Calculated properties

1. O_i near Al2O3/As-terminated In0.5Ga0.5As(001), 0.0 Å into the amorphous Al2O3 from interface 1, the upper As-terminated (001) face of In0.5Ga0.5As against Al2O3, bonded to 2 Al + 1 Ga at charge 0, bonded to 2 Al at charge -2: TASK (remark: one site in one model; one charge is only metastable; the defect moves or rebonds away from this site; the same calculation in HSE06 missed its lab check) defect transition level (0/-2) above EV of In0.5Ga0.5As 0.92 eV
2. CH3CH2I* → CH2CH2I* + H* on Ir(111) precovered with 7.8 CO/nm², 1.03 nm² cell: harmonic transition-state theory on r2SCAN+rVV10//rev-vdW-DF2 (remark: the same calculation in rev-vdW-DF2 missed its lab check on clean surfaces' barriers; the layer rearranges into a higher form than its reference, and a lower one may exist; the barrier may be too high, as the path starts above the reactants' lowest state) log10 k_fwd (s⁻¹) at 200 °C -3.7, log10 k_fwd (s⁻¹) at 300 °C -1.1, log10 k_fwd (s⁻¹) at 400 °C 0.8, log10 of the reverse reaction rate per site in s⁻¹ at unit coverages and 300 °C 3.4
3. hydrolytic cleavage of the zinc–sulfur bond of the ZnS model compound Zn(OH)(H2O)2-SH by H3O⁺ in aqueous acid, 3 further explicit waters, etchant at 1 mol/L, hydrolysis: LC-ωPBE-D3(BJ)/SMD//B3LYP-D4 (remark: this method missed its lab check; includes the metal's uptake of water; the metal may hold too few waters) Gibbs free energy of the reactant complex relative to the separated reactants at 25 °C -39.4 kJ mol⁻¹, free energy change from the separate reactants to the Zn-S bond-breaking transition state at 25 °C 25.6 kJ mol⁻¹, G_rel of the product complex (25 °C, reference: infinitely separated reactants) 4.4 kJ mol⁻¹
4. reaction Si3H8* → SiH3SiH2* + SiH3* on Ni-terminated δ-Ni2Si(100) (axes b < a < c) precovered with 2.9 PF3 per nm², 1.05 nm² cell: rev-vdW-DF2 (remark: the layer rearranges into a higher form than its reference, and a lower one may exist; the barrier may be too low, as DFT didn't follow the whole path) Si–Si distance at the transition state (breaking bond) 3.66 Å, magnitude of the imaginary vibrational wavenumber at the saddle point, slab kept rigid 32 cm-1, net Bader charge of the adsorbate at the transition state 0.19 e, change in forward activation energy on including zero-point energy -0.03 eV
5. α-cristobalite SiO2(101) with 4.9 single silanols per nm², Si atom (in H2IO3Si; bonded to H, O and I, and to O of the surface) of the adsorbed product of the step O-SiH2I* + O3 → O-SiHI(OOOH)* (earlier: SiH2I2 binds at O-H and loses I as HI), coverage 0.61 per nm²: HSE06 ΔSCF on r2SCAN+rVV10 geometries (remark: its lab check passed, but had no case like this; the product may have lower forms) EB(Si 2p3/2) (adsorbate-free surface E_vac = 0, calibrated to one experimental line) 108.50 eV, Si 2p3/2 binding energy shift relative to the substrate peak -0.19 eV
6. 4H-SiC (space group P63mc), vanadium (V, which isn't a vacancy) on Si's site next to interstitial C, 4H polytype, charge +3, Cs symmetry, local vibrational mode: the 3rd highest of 4, mostly of atoms other than the defect's C, in a phonon gap: r²SCAN (remark: its lab check passed, but had no case like this) wave number within the harmonic approximation 677 cm-1, harmonic wavenumber ν̃ with the defect's carbon-12 atom replaced by carbon-13 676 cm-1, harmonic vibrational frequency with carbon-13 substituted for carbon-12 at a neighboring site 1.41 Å from the defect's carbon atom 663 cm-1
7. bare monoclinic ZrO2(001) substrate, ordered monolayer of the amine C10H6F17N (R-NH2 → RNH2*, R = 1H,1H,2H,2H-perfluorodecyl): optB88-vdW on rev-vdW-DF2 geometries (remark: not checked against measurements; the surface may rebuild to a lower form; a small difference, which magnifies errors; at one density or more, includes a rearrangement of the surface) ΔE_rxn per additional molecule for a coverage change from 1.86 to 2.48 nm⁻² (exothermic if negative) -2.8 eV, ΔE_rxn per additional molecule for a coverage change from 2.48 to 3.73 nm⁻² (exothermic if negative) -2.5 eV
8. AlAs (space group F-43m), recoiling Al atom, bonded to 4 As, 144-atom cell at 0 K, kicked along [-1 -0.72 0.65], 11° from pointing at a bonded neighbour, on a line that passes 0.5 Å from the As atom 2.4 Å ahead, one trajectory after a recoil of 22.6 eV: RPBE on r2SCAN geometries (remark: not checked against measurements) excess energy of the relaxed damaged cell over the undamaged cell 7.11 eV
9. amorphous In-Zn oxide (In:Zn = 1:3), O atom (bonded to 3 In and 1 Zn; 3.13 Å from the defect) at interstitial H (charge -1; as H on metal; nearest metals Zn at 1.7 Å, Zn at 1.8 Å, Zn at 2.4 Å, Zn at 3.0 Å and Zn at 3.3 Å): LAK on r2SCAN geometries (remark: such values missed their lab check; a learned potential made the glass; it may ionize in a larger cell; usually not the lowest form at this charge) ¹⁷O quadrupole coupling constant (C_Q) 1.95 MHz
10. amorphous multicomponent oxide with In, Ga and Zn cations in a mole ratio of 4:1:1, hydroxyl's H at interstitial H (charge +1): HSE06 on r2SCAN geometries (remark: such values missed their lab check, which had only other elements; a learned potential made the glass; some sites aren't minima in HSE06; some sites include a lasting rearrangement of the glass) avg. absolute ²H QCC (C_Q, 30 sites) 0.233 MHz, ²H nuclear quadrupole coupling constant C_Q (absolute value, minimum over 30 sites) 0.138 MHz, highest absolute value of C_Q(²H) across 30 sites 0.311 MHz, standard deviation (1σ) of the magnitude of the ²H quadrupolar coupling constant C_Q over 30 sites 0.047 MHz, ²H quadrupole coupling constant magnitude C_Q averaged over the 4 sites where the parent O is coordinated by 2 In 0.229 MHz, mean magnitude of the ²H quadrupolar coupling constant C_Q over the 4 sites whose O is bonded to 2 In and 1 Ga 0.236 MHz
11. AlH2(N(CH3)3) adsorbed on Al-terminated Ni2Al3(10-11): rev-vdW-DF2 nearest-neighbor distance from adsorbate Al to surface Al 2.54 Å, shortest Al-Ni distance (adsorbate Al, surface Ni) 2.82 Å, shortest H-Al distance (adsorbate H, surface Al) 1.72 Å, intra-adsorbate Al–N bond length 2.10 Å, intra-adsorbate C–N bond length 1.49 Å, longest aluminum-hydrogen bond length in the adsorbate 1.83 Å
12. clean alpha-Al2O3 (0001), ordered monolayer of the thiol C18H38S (R-SH → RS* + H*, R = octadecyl, H* on a surface anion), 2.56 molecules per nm², 1 per cell: rev-vdW-DF2 (remark: this kind of calculation missed its lab check; such tilts were far too large) tail tilt angle θ from the surface normal 63 degrees
13. single Bi adatom at a square-microfacet (A-type) step on the Rh(111) surface: PBEsol adatom energy at the step bottom relative to the terrace -0.969 eV
14. Co interstitial defect in hydrogenated amorphous silicon nitride with excess Si (SiN:H, 13 at.% H), charge +3, Fermi level at mid-gap, mean over cells' lowest sites: r2SCAN+rVV10 on r2SCAN geometries (remark: not checked against measurements; the glass is a bond-switching model; charge or spin leaves the guest in some cells; an electronic state is unsure) dissolution energy relative to bulk Co 4.88 eV, solution energy with a gas-phase Co atom as reference -0.01 eV
15. gaseous V(OMe)4, name: tetramethoxovanadium: G0W0@ωB97X-D3(BJ)//ωB97X-D3(BJ) (remark: not checked against measurements) binding energy of occupied level 1 counted down from the HOMO, degenerate levels counted once 8.0 eV, binding energy of occupied level 2 counted down from the HOMO, degenerate levels counted once 10.2 eV, binding energy of occupied level 3 counted down from the HOMO, degenerate levels counted once 10.7 eV, binding energy of occupied level 4 counted down from the HOMO, degenerate levels counted once 11.2 eV, binding energy of occupied level 5 counted down from the HOMO, degenerate levels counted once 11.5 eV, binding energy of occupied level 6 counted down from the HOMO, degenerate levels counted once 11.7 eV
16. platinum (Pt) (space group Fm-3m), kink in the close-packed type-B ledge, whose riser is a triangular microfacet, on the (111) surface, unreconstructed, from the vicinal (9 11 5) surface with kinks 6.9 Å apart and terraces 8.0 Å wide, for the Pt atom with 7 neighbours within 3.32 Å: PBEsol z − z_bulk (z along the outward normal of the vicinal surface) -0.18 Å, average bond length change relative to bulk -2.7 %, εd − EF (occupied states only) -2.67 eV
17. rutile germanium dioxide, Al-Ga pair (Al_Ge–Ga_Ge), charge -1, spin 1/2, about Cs symmetry, nucleus: Ge with 6 O at 1.86 to 1.93 Å, 3.32 Å from the atom with the most spin: HSE06 (remark: the isotropic part lacks core polarization) isotropic component of the germanium-73 hyperfine tensor 1.33 MHz, ⁷³Ge anisotropic hf coupling A_aniso (A∥ = A_iso + 2A_aniso) -0.06 MHz
18. bare Au(111), ordered monolayer of the phosphonic acid C12H24F3O3P (R-PO(OH)2 → RPO3H* + ½ H2, R = 12,12,12-trifluorododecyl): BEEF-vdW on rev-vdW-DF2 geometries (remark: not checked against measurements; without the herringbone reconstruction; a small difference, which magnifies errors) ΔE_rxn per additional molecule for a coverage change from 3.43 to 3.92 nm⁻² (exothermic if negative) -0.4 eV, ΔE_rxn per additional molecule for a coverage change from 3.92 to 4.58 nm⁻² (exothermic if negative) -0.4 eV
19. isolated slab with 3 metal-atom layers built from bulk ferroelectric Pca21 Hf0.5Zr0.5O2 in the (001) orientation, polar axis c, Hf and Zr in alternate planes, 1×2 cell, with 1 × (O²⁻ added on the positive face and O²⁻ taken off on the negative face) per 53 Å² cell: r2SCAN+rVV10 (remark: not checked against measurements; it may have no barrier to the lower form; only metastable) film-center polar displacement along the bulk polar direction divided by the bulk polar displacement 111 %, modulus of the in-plane polar displacement uIP (cations relative to anions, slab centre) 0.113 Å, polar cation shift u⊥ w.r.t. anions (film center, toward the + face) 0.322 Å
20. an antiparallel bilayer of Bi2Se3 in AbCaB BaCbA stacking, sites lettered from the bottom, anions in capitals: r2SCAN+rVV10 (remark: not checked against measurements) energy relative to AbCaB CbAcB stacking 113.35 meV per unit cell, van der Waals gap (distance between facing atomic planes) 3.731 Å
21. the aqueous oxidation of the Si-C bond of Si(OSiH3)(OH)2-CH3 (a cluster model of a low-k organosilicate) by peracetic acid, 3 further explicit waters, etchant at 1 mol/L, multistep oxidation: ωB97M-V/SMD//B3LYP-D4 (remark: this method missed its lab check; probably too high, as this functional overestimates saddles with a long O-O bond) Gibbs energy of the second transition state relative to the separated reactants (C-O forms, Si-C breaks, O-O breaks and 3 H transfers, 25 °C) 161.4 kJ/mol
22. the reaction SiCH3* + H* → CH4* + Si* on Si/Ti-terminated Ti5Si3(0001): harmonic transition-state theory on r2SCAN+rVV10//rev-vdW-DF2 (remark: the same calculation in rev-vdW-DF2 missed its lab check on barriers; run without spin, with rev-vdW-DF2's change with spin added; the program warned about an electronic state; a stray imaginary mode, so a lower structure may lie near; a lower path, on which other bonds change too, may exist; a much lower path may exist) log10 of the forward rate coefficient in s⁻¹ per surface site at 200 °C, for unit coverages of the reactants -28.9, log10 of the forward rate coefficient in s⁻¹ per surface site at 300 °C, for unit coverages of the reactants -21.3, log10 of the forward rate coefficient in s⁻¹ per surface site at 400 °C, for unit coverages of the reactants -16.0, log10 of the reverse reaction rate per site in s⁻¹ at unit coverages and 300 °C -10.2
23. amorphous multicomponent oxide with In, Ga and Zn cations in a mole ratio of 1:4:1, O atom (bonded to 1 In, 2 Ga and 1 Zn; 2.93 Å from the defect) at an O vacancy (charge 0; the missing O was bonded to 1 In, 1 Ga and 1 Zn; nearest metals Ga at 1.5 Å, In at 1.6 Å, Zn at 2.2 Å, Ga at 3.3 Å and Ga at 3.6 Å): HSE06 on r2SCAN geometries (remark: such values missed their lab check; a learned potential made the glass) ¹⁷O quadrupole coupling constant (C_Q) 3.74 MHz
24. gallium nitride (GaN), In-Mn pair (In_Ga–Mn_Ga), charge +1, spin 3/2, about C1 symmetry, nucleus: Ga with 4 N at 1.93 to 1.97 Å, 3.21 Å from the atom with the most spin: HSE06 nuclear quadrupole coupling constant (NQCC) of gallium-69 11.8 MHz, quadrupolar asymmetry parameter ηQ 0.34, Voronoi atomic spin population ρ 0.013 electrons, atomic s spin population ρs (PAW sphere) 0.004 electrons, atomic p spin population ρp (PAW sphere) 0.008 electrons, d-orbital spin population in the atom's PAW sphere 0.002 electrons
25. aqueous cleavage of the Si-H bond of Si-H at a corner of a ten-atom cage cut from silicon and capped with H, as on a (111) face (a cluster model of silicon) by HF with H3O⁺, 3 further explicit waters, etchant at 1 mol/L, its parts already together, direct path with no adduct: PBE0-D3(BJ)/SMD//B3LYP-D4 (remark: this method missed its lab check; the change with temperature is unreliable) log10(k_Eyring/s⁻¹) per bond at 80 °C with 1 mol/L pre-associated etchant -8.8
26. a (111) superlattice of perovskite CaTiO3 and CaHfO3, 1 and 1 cation planes in turn, stress-free: HSE06 on r2SCAN+rVV10 geometries (remark: not checked against measurements) total energy relative to the perovskite end members (0.5 CaTiO3 + 0.5 CaHfO3) 58.4 meV per formula unit
27. C-type yttrium oxide, Cu-for-Y substitution, on the Y site with 6 O neighbours at a mean 2.28 Å, net spin 2 μB at charge 0 and 1 μB at charge -1, in a metastable form at charge -1: r²SCAN (remark: such values missed their lab check) luminescence band width at 0 K for capture of an electron by the defect with charge 0 0.47 eV
28. the gas-phase dissociation Hf(NiPr2)(OMe)3⁺ → Hf(NiPr2)(OMe)2 + OCH3⁺ (rearranged): ωB97M-V//ωB97X-D3(BJ) (remark: not checked against measurements) ΔE_diss(0 K) 5.44 eV
29. single B adatom on bare CoSi2(111), ending in a Si-Co-Si trilayer: RPBE (remark: the same calculation in r2SCAN+rVV10 missed its lab check on barriers; it lies within the top layers, so is no ordinary adatom) Ea for hopping along the fast-diffusion direction 1.256 eV
30. monoclinic gallium oxide, C-Cl pair (C_O–Cl_O), charge 0, spin 1/2, on the O site with 3 Ga at a mean 1.91 Å and the O site with 4 Ga at a mean 2.01 Å, about Cs symmetry, nucleus: O with 3 Ga at 1.83 to 1.96 Å, 2.98 Å from the atom with the most spin, mean of 2 alike: HSE06 (remark: this charge is never the stable one) ¹⁷O hyperfine coupling (Axx + Ayy + Azz)/3 -24.3 MHz, anisotropic ¹⁷O hyperfine coupling constant b (A∥ = a + 2b) -6.34 MHz, nuclear quadrupole coupling constant of ¹⁷O 5.47 MHz, quadrupolar asymmetry parameter ηQ 0.38, Voronoi atomic spin population ρ 0.037 electrons, atomic s spin population ρs (PAW sphere) 0.003 electrons
31. near-interfacial V_O defect with one N atom added, a-HfO2 on a-InGaZn4O7, 0.2 Å into the amorphous HfO2 from interface 1: HSE06 (remark: one site in one model; the passivant doesn't stay bonded at the defect) spin-only total magnetic moment of the supercell, charge state +5 0.00 Bohr magnetons, distance from the N atom to its nearest bonded neighbor, O, in the +5 charge state 1.235 Å, intrinsic atomic orbital charge, N atom, q = +5 0.33 e
32. reaction Ru(EtCp)(dmpd)* → Ru(EtCp)* + dmpd* on Ru(10-15) precovered with 5.9 O per nm², 1.69 nm² cell, dmpd: 2,4-dimethylpentadienyl: harmonic transition-state theory on r2SCAN+rVV10//rev-vdW-DF2 (remark: the same calculation in rev-vdW-DF2 missed its lab check on clean surfaces' barriers; the barrier may be far too high, as the path may not begin at the reactant's lowest pose; the layer rearranges into a higher form than its reference, and a lower one may exist; the search may have missed a lower arrangement of the layer; may be too fast, as any rise to the separated fragments isn't counted) log10 γ (reaction probability per gas-phase collision with the surface, no blocking by the layer, 300 °C) 0.0